Simulation summary

We ran r²SCAN+rVV10 shifted to the HSE06 gap on 2H-TaS2 (P63/mmc) and found that its direct absorption onset at α = 10 μm⁻¹ is 0.59 eV. We ran r2SCAN on LaBa3O4 (Pmn21) and found that its magnetic moment per atom is 0.0 Bohr magnetons per atom. We ran HSE06+SOC on WSrON2 (P1) and found that its intrinsic σ/τ along the most conductive axis at 600 K is 1.8e-05 ×10¹⁸ per Ω m s, its undoped conductivity-to-relaxation-time ratio in the second most conductive principal direction at 600 K is 1.3e-05 ×10¹⁸ per Ω m s and its smallest eigenvalue of the σ/τ tensor at zero doping and 600 K is 6.3e-06 ×10¹⁸ per Ω m s. We ran r²SCAN+SOC on ZnNi2CoN (P4/mmm) and found that its Co orbital moment for magnetization along the a axis is 0.027 Bohr magnetons. We ran r²SCAN with HSE06 band edges on a substitutional lanthanum impurity at the barium site in Sn2BaO3 (C2/c) (remark: further charges may be stable) and found that its trap depth E_c − E_t (1+/0) is 0.11 eV. When bradleyite (Na3MgCO7P) (300 K) is calculated with r2SCAN, the lattice thermal conductivity (κ_l) along [100] is 1.8 W/mK, the lattice contribution to the b-axis thermal conductivity is 2.4 W/mK and the lattice part of the thermal conductivity along c is 1.9 W/mK. When NaBaCrF6 (P312) is calculated with r²SCAN+SOC, the magnetocrystalline anisotropy constant is 0.00 MJ/m³ and the MAE is 0.00 meV per magnetic atom. We ran r²SCAN+SOC on RhNi5Fe2 (Pbam) and found that its Fe orbital moment for magnetization along the a axis is 0.053 Bohr magnetons, its Rh orbital moment for magnetization along the a axis is 0.040 Bohr magnetons, its orbital moment μ_L of Fe for b-axis magnetisation is 0.053 Bohr magnetons and its orbital moment μ_L of Rh for b-axis magnetisation is 0.040 Bohr magnetons.